Simulation summary

We ran mBEEF on a neutral cesium monovacancy (V(Cs)) in monoclinic CsTaP2O8 (C2/m, monoclinic) (supercell of 48 atoms) (remark: doubtful) and found that its net spin moment of the cell is 1 μB.

We ran hybrid DFT (HSE06) on an antimony-on-zinc substitution (Sb(Zn)) in tetragonal AgZn2InS4 (I-42m, tetragonal) (site fraction 1/10) and found that its computed widest gap near the Fermi level is 1.176 eV, its computed gap between filled and empty levels is 0.805 eV, its net spin moment of the cell is 1 μB and its largest spin moment on one atom is 0.330 μB. As measured, undoped Ag0.5In0.5ZnS2 (alloy) has an optical gap of 1.95 eV (solid solution of ZnS and AgInS2).

When Y substituting for La in La2NiAl4Ge2 (I4/mmm) (1 in 8) is calculated with r2SCAN+rVV10, the substitution energy is -0.09 eV.

We ran DFT (r2SCAN) on rhombohedral In2Ga3Al2P7 (R3m, rhombohedral) and found that its lattice constant a is 3.949 Å and its lattice constant c is 67.96 Å.

We ran r2SCAN+SOC on tetragonal MgInSnBi (P4mm, tetragonal) (remark: doubtful: it includes the strain energy of another functional's geometry) and found that its formation energy is 0.01 eV per atom.

We ran HSE06+D3(BJ) on triclinic In2Ga2Se3Te (P1, triclinic) and found that its computed widest gap near the Fermi level is 1.241 eV and its computed gap between filled and empty levels is 1.241 eV.

When a zinc-on-tantalum substitution (Zn(Ta)) in wolframite InTaO4 (P2/c, monoclinic) (site fraction 1/4) is calculated with hybrid DFT (HSE06), the computed widest gap near the Fermi level is 2.767 eV, the computed gap between filled and empty levels is 0.638 eV, the net spin moment of the cell is 3 μB and the largest spin moment on one atom is 0.873 μB.

When trigonal Mg2SeTe (11-20) (P3m1, trigonal) (d_slab = 6.6 Å) is calculated with hybrid DFT (HSE06), the surface energy is 0.37 J/m².

When the (110) surface of TiRhCoZn (F-43m) (10.4 Å film) is calculated with PET-OMat-S (machine-learned potential), the surface energy is 1.97 J/m².

We ran hybrid DFT (HSE06) on Si substituting for Al in Sc3InAl2N6 (Pmmm) (1 in 8) and found that its computed widest gap near the Fermi level is 1.952 eV and its computed gap between filled and empty levels is 0.000 eV.

We ran DFT-PBEsol on a neutral yttrium monovacancy (V(Y)) in cubic Y2ZnAl (Fm-3m, cubic) (32 atoms per supercell, pure elements as reference) and found that its formation energy is 2.55 eV.

When monoclinic Sc5HfN4 (1 0 0) (C2/m, monoclinic) (d_slab = 20.2 Å) is calculated with SG4, the density of states within about 0.2 eV of the Fermi level is 0.451 states/eV per atom.